crystal	space group	theory	result
tetragonal MgMn$_{2}$O$_{4}$	-	PBE+U	ΔH$_{f}$ -2.26 eV per atom
PdCu2	I4/mmm	the RPA on formation and cohesion (on PBEsol's orbitals)	E$_{coh}$ (RPA) 3.45 eV per atom; energy of formation from the elements within the RPA -0.13 eV per atom
CaO6	Pmm2	DFT-r2SCAN	ρ 2.57 g/cm³; energy above the convex hull of competing phases 277 meV atom⁻¹; cohesion energy 3.40 eV per atom
hexagonal Li$_{2}$TaNbO$_{4}$	P-6m2	DFT-r2SCAN	ρ 7.52 g/cm³; energy above the convex hull of competing phases 56 meV atom⁻¹; cohesion energy 6.15 eV per atom